{"formula": "orthorhombic Hg2AgAu", "sg": "#25", "case": "-0.75% biaxial strain in the (001) plane", "xc": "PET-OMAD-S (machine-learned potential)", "volume [Å³/atom]": 18.6}
{"formula": "KYSn2O6", "sg": "P4/mmm", "xc": "PBEsol", "volume [Å³/atom]": 13.0}
{"formula": "trigonal divanadium nitride", "sg": "#164", "xc": "PBE", "volume [Å³/atom]": 10.7}
{"formula": "rhombohedral Sr2SiCO6", "sg": "#155", "case": "+2% biaxial strain in the (0001) plane", "xc": "PBE", "volume [Å³/atom]": 16.0}